Simulation summary

Compound; Symmetry; Functional; Result
tetragonal Ga₃MnNi₄(100) surface; P4/mmm; r²SCAN; surface formation energy 1.42 J/m^2
Ca2Ga2O2Se3; P-3m1; HSE; calculated smallest direct gap 0.66 eV